Simulation summary

With HSE06, we obtain for interstitial Al in 4H-SiC (P63mc) (4H polytype, charge +1) (remark: from a small supercell, whose images affect the defect strongly) a distance from Al to Si (the 6th nearest Si) of 2.49 Å and a stretching force constant between Al and Si (the 6th nearest Si) of 6.6 eV/Å².